formula, space group, system, theory, result
Pt3Ir2Al, "Cmmm, no. 65", -, r2SCAN, "electronic density of states near the Fermi level (within about 0.4 eV) 0.967 states/eV per atom; VRH shear modulus G 88.21 GPa; modulus of elasticity (Hill average) 239.1 GPa; VRH Poisson's ratio 0.355; speed of sound (longitudinal, polycrystalline) 4.567 km/s; speed of sound (shear waves, polycrystal) 2.162 km/s"
PtNi15, P-6m2, -, PBEsol+SOC, electronic density of states near the Fermi level (within about 0.4 eV) 1.702 states/eV per atom; highest spin magnetic moment among all atomic sites 0.650 Bohr magnetons; maximum on-site orbital magnetic moment (absolute value) 0.063 Bohr magnetons
Mn2Ti3AlS8, "R-3m, no. 166", -, PBEsol, electronic density of states near the Fermi level (within about 0.4 eV) 0.578 states/eV per atom; spin polarisation near the Fermi level -33.81 %; highest spin magnetic moment among all atomic sites 3.776 Bohr magnetons
TaW2Mo5, P42/mmc, -, PBEsol, electronic density of states near the Fermi level (within about 0.4 eV) 0.491 states/eV per atom; relative energy vs. I4/mmm ordering 0.885 meV/atom
VAu2, "Cmcm, no. 63", "+3.6% equibiaxial strain in (010), other strain components zero", HSE06, electronic density of states near the Fermi level (within about 0.4 eV) 0.358 states/eV per atom
NbTa3C2, "C2/m, no. 12", -, PBEsol, electronic density of states near the Fermi level (within about 0.4 eV) 0.326 states/eV per atom
Ta3WSi2C6, P3m1, -, HSE06, electronic density of states near the Fermi level (within about 0.4 eV) 0.268 states/eV per atom
ScTiRu, "Pmmm, no. 47", -, PBEsol, electronic density of states near the Fermi level (within about 0.4 eV) 0.906 states/eV per atom
CoPt6Cu5, "Immm, no. 71", -, PBEsol, electronic density of states near the Fermi level (within about 0.4 eV) 0.983 states/eV per atom; spin polarisation near the Fermi level -22.94 %; highest spin magnetic moment among all atomic sites 2.020 Bohr magnetons
Ge6Si5C5, "Cm, no. 8", pressurized to 6 GPa, OFR2, electronic density of states near the Fermi level (within about 0.4 eV) 0.214 states/eV per atom
YTiNi, "Pnma, no. 62", -, optB88-vdW, electronic density of states near the Fermi level (within about 0.4 eV) 1.074 states/eV per atom
La12NiAuIn4, P-62m, -, PBEsol, electronic density of states near the Fermi level (within about 0.4 eV) 1.140 states/eV per atom
Ta6WMo, "Fmmm, no. 69", -, PBEsol, electronic density of states near the Fermi level (within about 0.4 eV) 1.066 states/eV per atom
Ta7NbAu4, "I4mm, no. 107", -, LDA, electronic density of states near the Fermi level (within about 0.4 eV) 0.718 states/eV per atom
Sn3Pb3C4Ge2, Pmm2, -, r2SCAN, electronic density of states near the Fermi level (within about 0.4 eV) 0.151 states/eV per atom
HfNb6P4, "P-6m2, no. 187", -, PBEsol, electronic density of states near the Fermi level (within about 0.4 eV) 0.721 states/eV per atom